Computed values

formula & symmetry & case & functional & distance from the H atom to its nearest neighbour, Se (charge +1) [Å] & distance from the H atom to its nearest neighbour, Zn (charge -1) [Å] \\
\hline
zinc-blende ZnSe & F-43m & interstitial H & DD-RSH-CAM & 1.47 & 1.76 \\